Crystal & Symmetry & System & Theory & Generalised configuration coordinate offset ΔQ between the +1 and 0 charge states [amu^½ Å] & ΔR$_{max}$ between charge states +1 and 0 [Å] \\
\hline
monoclinic hafnium oxide & P2$_{1}$/c & $\mathrm{W_{Hf}}$, net spin 1 μB at charge +1 and 2 μB at charge 0 & DFT-HSE06 & 1.76 & 0.11 \\